DFT results

Compound	System	Functional	Remark	Dissociation energy at 0 K [eV]
gas-phase dissociation GaBr3(thf)⁺ → GaBr3⁺ + THF	thf: tetrahydrofuran	ωB97M-V//ωB97X-D3(BJ)	not checked against measurements	2.28
the gas-phase dissociation ZnCl(OMe)⁺ → ZnCl⁺ + OCH3	-	ωB97M-V//ωB97X-D3(BJ)	not checked against measurements	2.58
breakup of the free negative ion OsOCl3⁻ into OsCl3⁻ and O fragments	-	ωB97M-V//ωB97X-D3(BJ)	not checked against measurements	5.28
gas-phase dissociation AlMe2(O2CH)⁻ → AlMe(O2CH) + CH3⁻	-	ωB97M-V//ωB97X-D3(BJ)	not checked against measurements; the ion is at best metastable	3.59
dissociation of SnF3Cl⁻ into SnF2Cl and F⁻ in the gas phase	-	ωB97M-V//ωB97X-D3(BJ)	not checked against measurements	3.74
the gas-phase dissociation HfCl2(NH3)⁺ → HfCl2⁺ + NH3	-	ωB97M-V//ωB97X-D3(BJ)	not checked against measurements	2.58
the gas-phase dissociation TaCl2(OH)⁺ → TaCl(OH)⁺ + Cl	-	ωB97M-V//ωB97X-D3(BJ)	not checked against measurements	5.00
the gas-phase dissociation In(NHMe)⁻ → In + NHMe⁻	-	ωB97M-V//ωB97X-D3(BJ)	not checked against measurements; more diffuse functions might bind the anion more	2.34